* beta-Si3N4 (0001) surface bearing 6.0 NH2 and 6.0 NH per nm², etch step (*N)2(*NH)SiF + HCl(g) → (*N)(*NH)SiClF + *NH (HCl breaking the Si-N back bond (to *N)), 1.50 nm² cell: ωB97M-V//r²SCAN+rVV10 (remark: r2SCAN+rVV10 missed its lab check on barriers; a higher saddle may lie on the way; the saddle covers only a later part of the step) ΔE‡ relative to the adsorbed state 2.57 eV, relative energy of the transition state, with the separated reactants as zero 1.57 eV
* amorphous SiO2 with a surface F coverage of 4.1 nm⁻², etch step (*O)SiF3 + HF(g) → *OH + SiF4(g) (HF breaking the last Si-O back bond; once the site has reacted with 2 HF), at the Si that starts bonded to F at 1.56, F at 1.57, F at 1.57 and O at 1.60 Å, whose 1.60 Å bond breaks, 1.45 nm² cell: HSE06-D3(BJ)//r²SCAN+rVV10 with a ωB97M-V cluster correction (remark: r2SCAN+rVV10 missed its lab check on barriers; one patch of a glass that a learned potential made; one site of one small amorphous model; the surface is metastable, as it has a lower form) intrinsic activation barrier (referenced to the adsorbed reactants) 1.16 eV, transition-state energy minus the sum of the isolated reactant energies 0.82 eV, transition-state energy relative to the adsorbed products 1.18 eV
* bare GaAs(110) slab, etch step (*AsH)(*Br)2GaBr → the surface without it + GaBr3(g) (GaBr3 leaving; once the site has reacted with 3 HBr), 1.35 nm² cell: r²SCAN+rVV10 (remark: not checked against measurements; no saddle was found) energy barrier 1.46 eV
* chlorinated rutile TiO2(110), with 2.6 terminal Cl and 2.6 bridging Cl per nm², etch step *TiCl2 + HCl(g) → *TiCl2-Cl + H (on 1 O), where Cl is shared with Ti (HCl splitting its H-Cl bond), at a site where one Ti atom starts bonded to O at 1.83, O at 1.84, O at 1.96, O at 2.01, Cl at 2.47, Cl at 2.50 Å, 1.15 nm² cell: r²SCAN+rVV10 (remark: not checked against measurements; a higher saddle may lie on the way; includes the strain of a crowded layer; sensitive to the slab's thickness; the saddle covers only a later part of the step) ΔE‡ relative to the adsorbed state 1.31 eV, relative energy of the transition state, with the separated reactants as zero 0.62 eV, overall activation barrier (maximum energy increase from any state to a subsequent one) 1.31 eV
* GaN(11-20) slab, otherwise clean, reaction NH3(g) + Cl* → NH2* + HCl(g) (exchange with a surface group; the molecule's H atom bonds to the surface group's Cl atom, and the rest of the molecule stays on the surface) at a surface Ga atom, a neighbouring N bears H, 1.14 nm² cell: RPBE//r²SCAN+rVV10 (remark: not checked against measurements; no saddle was found; the barrier may be largely the molecule's release from another site) transition-state energy above the adsorbed reactants 2.15 eV
* adsorbate-free InAs(110), reaction AlMe3 → AlMe2* + Me* (dissociative adsorption), 1.57 nm² cell: r²SCAN+rVV10 (remark: this method missed its lab check on barriers) transition-state energy relative to the adsorbed state 0.55 eV, ΔE‡ measured from the infinitely separated reactants -0.70 eV, barrier for the reverse reaction 0.36 eV
* H-terminated Ge(111) (one H per surface Ge atom), etch step (*Ge)GeH(OH)2 + HCl(g) → *GeH + GeHCl(OH)2(g) (HCl breaking the last Ge-Ge back bond), 1.25 nm² cell: r²SCAN+rVV10 (remark: this method missed its lab check on barriers) intrinsic activation barrier (referenced to the adsorbed reactants) 1.44 eV, transition-state energy minus the sum of the isolated reactant energies 1.03 eV, transition-state energy relative to the adsorbed products 1.42 eV
* amorphous SiBCN with 8 at.% H (Si28B24N54C8H10 model), reaction Si-N + CH3OH → Si-OCH3 + H-N of one molecule with one Si-N bond, at the bond with the lowest transition state found: PBE0-D3(BJ) on r²SCAN+rVV10 geometries (remark: barely checked against measurements; the glass is a bond-switching model; this glass's gap and easiest reactions may be those of defects; probably about 0.2 eV too low, to judge by coupled cluster on molecules) reaction barrier measured from the molecule's most stable state beside the bond 0.43 eV